First-principles data

Calculations on the potassium manganese fluoride K$_2$MnF$_5$ (P4/mmm, No. 123) with LDA+U (remark: not the ground state; doubtful) yield an electron band mass of 2.80 m_0. Calculations on B1 BaO (+3% shear deformation between [001] and [110]) with hybrid DFT (HSE06) (remark: doubtful) yield an electron band mass of 0.49 m_0. As measured, unstrained BaO (phase not stated) has an electron mass of 0.86 m_e (500 to 700 K, polaron, Hall mobility). With MGGAC, we obtain for the potassium gold phosphide KAu$_2$P (I$\bar{4}$2d, No. 122) an electron band mass of 0.20 m_0. Calculations on Ba2AgSbO6 (I4/m) with BLYP+D3(BJ) yield an electron band mass of 2.48 m_0. Calculations on C$_2$Cl$_{16}$Si$_6$ (P$\bar{1}$, No. 2) (pressurized to 1.5 GPa) with r²SCAN+D3(BJ)-ATM yield an electron band mass of 1.13 m_0. Calculations on Ta2MoO8 (Cmm2) with MS2 (remark: doubtful) yield an electron band mass of 3.58 m_0. Calculations on C$_6$H$_5$FN$_2$ (P$\bar{1}$, No. 2) with HSE06+D3(BJ) (remark: doubtful) yield an electron band mass of 4.65 m_0. With DFT (r2SCAN), we obtain for Li$_2$TlAsS$_4$ (I$\bar{4}$2m, No. 121) (under biaxial strain of +1% in the (100) plane) an electron band mass of 0.92 m_0. With rev-vdW-DF2, we obtain for the hafnium tin sulfide HfSnS$_4$ (P$\bar{3}$m1, No. 164) an electron band mass of 0.55 m_0. With HSE06+D3(BJ), we obtain for C$_{18}$H$_{14}$N$_2$S$_4$ (P2$_1$/c, No. 14) (under biaxial strain of -0.5% in the (100) plane) (remark: doubtful) an electron band mass of 2.69 m_0. Calculations on dry ice (CO$_2$) (pressurized to 4 GPa) with r²SCAN+D4 yield an electron band mass of 0.80 m_0. Calculations on InAlPAs (P3m1, No. 156) (uniaxial strain ε = -3% along [1$\bar{1}$00]) with hybrid DFT (HSE06) yield an electron band mass of 0.36 m_0. With DFT-PBEsol, we obtain for cubic perovskite NaTaO$_3$ (remark: doubtful) an electron band mass of 0.39 m_0. Calculations on the tungsten selenide WSe$_2$ (P$\bar{6}$m2, No. 187) (under biaxial strain of +3% in the (0001) plane) with DFT (LDA) yield an electron band mass of 0.44 m_0. With DFT (r2SCAN), we obtain for In3Ga2AlP6 (Pm) an electron band mass of 0.13 m_0. With r²SCAN+D3(BJ), we obtain for GeH$_3$Cl (Cmc2$_1$, No. 36) (+2% biaxial strain parallel to (001), zero out-of-plane strain) an electron band mass of 0.58 m_0. Calculations on ZrP$_2$O$_6$H$_2$ (P$\bar{3}$m1, No. 164) (under biaxial strain of +1.6% in the (0001) plane) with HLE17 (remark: doubtful) yield an electron band mass of 1.53 m_0. With BLYP+D3, we obtain for Na$_2$MgGeS$_4$ (I$\bar{4}$2m, No. 121) an electron band mass of 0.61 m_0. Calculations on Ba$_2$MgN$_6$Ge$_6$O$_6$ (R$\bar{3}$, No. 148) with mBJ yield an electron band mass of 0.53 m_0. With HSE06+D3, we obtain for CH6BF4N3 (R3m) (at 4 GPa) an electron band mass of 1.93 m_0. Calculations on the iridium nitride IrN$_2$ (P2$_1$/c, No. 14) (under biaxial strain of -1.5% in the (100) plane) with hybrid DFT (HSE06) yield an electron band mass of 1.60 m_0. Calculations on GaAl$_3$P$_3$As (R3m, No. 160) with hybrid DFT (HSE06) yield an electron band mass of 0.32 m_0. With r²SCAN+D3(BJ), we obtain for HfSSe (C2/m, No. 12) an electron band mass of 0.56 m_0. With DFT (r2SCAN), we obtain for Ba$_2$GaO$_3$Br (P4/nmm, No. 129) an electron band mass of 0.37 m_0.